First-principles data

nickel hafnium antimonide (Ni₂HfSb) (P6₃/mmc) | r²SCAN, with a core hole | average Ni 2p3/2 binding energy (core-hole method): 852.60 eV | maximum Ni 2p3/2 BE difference between sites: 0.00 eV
cesium nickel antimonide (CsNi₄Sb₂) (R3̄m) | r²SCAN, with a core hole | average Ni 2p3/2 binding energy (core-hole method): 852.09 eV | maximum Ni 2p3/2 BE difference between sites: 0.21 eV